Computed values

bare monoclinic HfO2(-111), surface O atom (bonded to 2 Hf, and to Zr of the adsorbate; 0.1 Å above the adsorbate-free surface's top heavy atom) beside the adsorbed product of the step ZrCp(NMe2)3 → Zr(C5H5)(NMe2)2* + NMe2*, coverage 0.76 per nm² by r2SCAN+rVV10 (remark: the product may have lower forms) => O-Hf bond length (min) 2.08 Å, longest O–Hf bond length 2.29 Å, O(surface)-Zr(adsorbate) bond distance 1.97 Å